Computed values

When the V-Pt compound VPt$_8$ in I4/mmm (T = 300 K) is calculated with DFT-r2SCAN (remark: metallic, and in good metals electrons carry most of the heat; the lattice part leaves out scattering by electrons, so may be too high), the κ$_{lat}$ (a axis) is 3.8 W m⁻¹ K⁻¹, the κ$_L$,b is 3.8 W m⁻¹ K⁻¹ and the lattice part of the thermal conductivity along c is 5.0 W m⁻¹ K⁻¹.
When NbOCl$_3$ in P$\bar{4}$2$_1$m is calculated with r2SCAN+rVV10 and r2SCAN, the main Raman peak position is 649 cm-1, the area fraction of the most intense Raman line in per cent is 58, the scattering efficiency of the most intense Raman band is 3700 ×10⁻⁹ per cm per sr, the Raman scattering efficiency dS/dΩ summed over all modes is 6300 ×10⁻⁹ per cm per sr and the directionally averaged high-frequency permittivity is 3.85.
We ran PBEsol + SOC on YTe2 in P4/nmm and found that its temperature coefficient of resistivity at 300 K is 0.34 % per K, its ρ(77 K) is 6.2 μΩ-cm, its resistivity of a 8 nm nanowire along the most favorable of the three axes at 300 K is 47 μΩ-cm, its electronic mean free path λ at T = 300 K weighted by contribution to the current is 11 nm, its Drude scattering time τ at 300 K is 7.5 fs and its Wiedemann–Franz electronic thermal conductivity at 300 K is 25 W m⁻¹ K⁻¹.
When the strontium copper oxide SrCu$_2$O$_2$ in I4$_1$/amd (T = 300 K) is calculated with DFT-r2SCAN, the κ$_{lat}$ (a axis) is 2.5 W m⁻¹ K⁻¹, the κ$_L$,b is 2.5 W m⁻¹ K⁻¹ and the lattice part of the thermal conductivity along c is 2.8 W m⁻¹ K⁻¹.
We ran DFT-r2SCAN on the bismuth scandium oxide BiScO$_3$ in Pnma (T = 300 K) and found that its lattice thermal conductivity along the a axis within a single 100 nm grain is 2.1 W m⁻¹ K⁻¹, its single-grain lattice thermal conductivity κ$_l$ (b axis, 100 nm grain) is 2.1 W m⁻¹ K⁻¹ and its lattice thermal conductivity κ$_L$ of an individual 100 nm crystallite along the c axis is 2.2 W m⁻¹ K⁻¹.
We ran HSE06 + SOC on mobile electrons in lanthanum yttrium zirconium oxide LaYZr$_2$O$_7$ in Imma and found that its S at carrier concentration 1e+18 cm⁻³ and T = 300 K is -457 μV K⁻¹, its S at carrier concentration 1e+19 cm⁻³ and T = 300 K is -263 μV K⁻¹, its S at carrier concentration 1e+20 cm⁻³ and T = 300 K is -100 μV K⁻¹ and its S at carrier concentration 1e+21 cm⁻³ and T = 300 K is -24 μV K⁻¹.
We ran DFT-r2SCAN on B$_4$C in Cm (remark: signs depend on the cell's orientation) and found that its piezoelectric polarisation per unit strain, e$_{31}$ is -0.02 C/m2, its piezoelectric polarisation per unit strain, e$_{32}$ is 0.13 C/m2, its piezoelectric polarisation per unit strain, e$_{33}$ is 0.05 C/m2 and its piezoelectric polarisation per unit strain, e$_{35}$ is -0.10 C/m2.
When the magnesium molybdenum oxide Mg$_3$MoO$_6$ in R3 (T = 600 K) is calculated with DFT-r2SCAN, the heat-carrier mean free path (median) is 15 nm, the median phonon group velocity (heat-carrying modes) is 4.1 km s⁻¹ and the median lifetime of the phonons responsible for heat conduction is 2.9 ps.
When BaTb2ZnO5 in Pnma (at 300 K) is calculated with DFT-r2SCAN, the lattice thermal conductivity (k$_L$) is 3.6 W m⁻¹ K⁻¹, the κ$_L$ (isotopically pure) is 3.6 W m⁻¹ K⁻¹, the polycrystalline lattice thermal conductivity (100 nm grain size) is 2.6 W m⁻¹ K⁻¹, the lattice thermal diffusivity is 1.4 mm²/s, the isochoric volumetric heat capacity is 2.51 MJ/(m³ K) and the heat-capacity-weighted phonon–phonon linewidth in per cent of frequency is 3.0.
We ran r2SCAN + SOC on AgCuCdSiS4 in I-4 (remark: The undoped crystal's own electrons and holes change the coefficient by 10 μV/K or more up to 10¹⁸ per cm³ at 900 K, and the second set's often at heavier doping and lower temperature too. Those values hang on the gap, and on giving electrons and holes the same relaxation time. r2SCAN usually makes a gap too narrow. HSE06 gives these bands a gap of 2.10 eV) and found that its Seebeck coefficient along a at zero doping and T = 900 K is -543 μV K⁻¹ and its c-axis Seebeck coefficient α$_c$ (undoped, T = 900 K) is -570 μV K⁻¹.
When Gd3RuO7 in Cmc21 is calculated with DFT-r2SCAN, the pressure coefficient dω/dp of the highest optical phonon is 4.0 cm-1/GPa, the mode gamma of the highest-energy phonon is 0.63, the minimum of −∂ln ω$_i$/∂ln V over modes with ω$_i$ ≥ 50 cm-1 is -6.9 and the K$_0$ is 122 GPa.
When Ca$_2$NI in P6$_3$/mmc (T = 600 K) is calculated with DFT-r2SCAN, the third-order anharmonic force in classically sampled thermal configurations as a percent of the harmonic force is 23, the % of heat-carrying phonon scattering from 4ph processes is 15 and the Wigner coherence term as a percentage of total κ$_L$ is 10.